- Sr2AuAl7 (P4mm), Ni_Al center (site 1 of 5), sublattice concentration 1/28: GGA-PBEsol energy of substitution -0.06 eV
- Ta3Al2C (P4132), Si_C center, sublattice concentration 1/4: r²SCAN energy of substitution 2.75 eV